First-principles data

rev-vdW-DF2//r²SCAN+rVV10 predicts that PhSH adsorbed on hydroxylated monoclinic HfO2(-111), with 2.3 terminal OH and 2.3 bridging OH per nm² (molecularly adsorbed at 0.76 per nm²) (remark: not checked against measurements) has an adsorption energy (negative if bound) of -1.11 eV.
rev-vdW-DF2 predicts that SiMe3(OEt) adsorbed on Mo(110), with half a layer of O in threefold hollows (2×1) (molecularly adsorbed at 0.89 per nm²) (remark: not checked against measurements; at best metastable, as a reacted form is lower in r2SCAN+rVV10) has an adsorption energy (negative if bound) of -0.73 eV.
RPA+rSE@PBEsol//r²SCAN+rVV10 gives TiCl4 on an amorphous Al2O3 film surface with [OH] = 7.2 nm⁻² (molecularly adsorbed at 0.90 per nm²) (remark: not checked against measurements; one small patch, and a learned potential made the glass; the surface is metastable, as it has a lower form) an adsorption energy (negative if bound) of -1.80 eV.
ωB97M-V//r²SCAN+rVV10 gives (2,4-dimethylpentadienyl)(ethylcyclopentadienyl)ruthenium adsorbed on amorphous SiO2 with 4.1 F per nm² (molecularly adsorbed at 0.69 per nm²) (remark: not checked against measurements; one small patch, and a learned potential made the glass; the surface is metastable, as it has a lower form) an adsorption energy (negative if bound) of -0.81 eV.
rev-vdW-DF2//r²SCAN+rVV10 predicts that the WCl5/monoclinic ZrO2(-111) adsorption system, bare surface (molecularly adsorbed at 0.75 per nm²) (remark: not checked against measurements; at best metastable, as a reacted form is lower in r2SCAN+rVV10) has an adsorption energy (negative if bound) of -3.15 eV.
vdW-DF2 predicts that SiMe3F adsorbed on bare Cu(111) (molecularly adsorbed at 1.14 per nm²) (remark: the same calculation in r2SCAN+rVV10 missed its lab check) has an adsorption energy (negative if bound) of -0.34 eV.
RPBE//rev-vdW-DF2 predicts that Al(EtCp)Cl2 adsorbed on Al-terminated RuAl(100) (remark: the same calculation in rev-vdW-DF2 missed its lab check) has an adsorption energy (negative if bound) of -0.91 eV and a formation energy (against Al(s), CH4(g), HCl(g) and H2(g)) of 5.00 eV.
vdW-DF2 gives Ru(EtCp)2 adsorbed on TiN(111), with a full layer of NH in the places of the next N (molecularly adsorbed at 0.68 per nm²) (remark: not checked against measurements; an idealized termination) an adsorption energy (negative if bound) of -0.83 eV.
r²SCAN+rVV10//rev-vdW-DF2 gives CpH adsorbed on Ru(0001) (remark: the same calculation in rev-vdW-DF2 missed its lab check) an adsorption energy (negative if bound) of -2.73 eV and a formation energy (against CH4(g) and H2(g)) of 4.03 eV.
rev-vdW-DF2//r²SCAN+rVV10 predicts that CH3 on mono-H-terminated Si(100)-(2×1), both dimer atoms carrying one H each (molecularly adsorbed at 0.85 per nm²) (remark: not checked against measurements; at best metastable, as a reacted form is lower in r2SCAN+rVV10; a bond of the surface opens) has an adsorption energy (negative if bound) of -1.13 eV.
rev-vdW-DF2//r²SCAN+rVV10 gives AlMe3 adsorbed on bare α-MoO3(010) (molecularly adsorbed at 0.77 per nm²) (remark: not checked against measurements; the gap nearly closes, so it's sensitive to the cell and method; counts from the monomer, though the vapour can be largely dimers; at best metastable, as a reacted form is lower in r2SCAN+rVV10) an adsorption energy (negative if bound) of -0.79 eV.
optB88-vdW//rev-vdW-DF2 predicts that CoCl2 adsorbed on Al/Co-terminated CoAl(110) (remark: the same calculation in rev-vdW-DF2 missed its lab check) has an adsorption energy (negative if bound) of -2.95 eV and a formation energy (against Co(s), HCl(g) and H2(g)) of -1.67 eV.
rev-vdW-DF2//r²SCAN+rVV10 gives EtSH adsorbed on bare hexagonal La2O3(0001) (molecularly adsorbed at 0.83 per nm²) (remark: not checked against measurements; at best metastable, as a reacted form is lower in r2SCAN+rVV10) an adsorption energy (negative if bound) of -0.52 eV.
RPBE-D3//r²SCAN+rVV10 gives HCl on an amorphous Si2N2O substrate functionalized with NH2 (1.7/nm²), OH (3.4/nm²) and NH (3.4/nm²) (molecularly adsorbed at 0.85 per nm²) (remark: not checked against measurements; one small patch, and a learned potential made the glass; the surface is metastable, as it has a lower form; at best metastable, as a reacted form is lower in r2SCAN+rVV10) an adsorption energy (negative if bound) of -0.50 eV.
ωB97M-V//r²SCAN+rVV10 predicts that XeF2 adsorbed on hydroxylated wurtzite ZnO(10-10), with 3.0 terminal OH, 3.0 bridging OH and 3.0 H2O per nm² (molecularly adsorbed at 0.75 per nm²) (remark: not checked against measurements; at best metastable, as a reacted form is lower in r2SCAN+rVV10) has an adsorption energy (negative if bound) of -0.47 eV.
r²SCAN+rVV10//rev-vdW-DF2 predicts that CO adsorbed on the silicon-terminated (112) face of tetragonal MoSi2 already covered with 2.4 chlorine atoms per square nanometer (supercell area of 1.65 nm²) (remark: the same calculation in rev-vdW-DF2 missed its lab check on clean surfaces) has an adsorption energy (negative if bound) of -1.13 eV.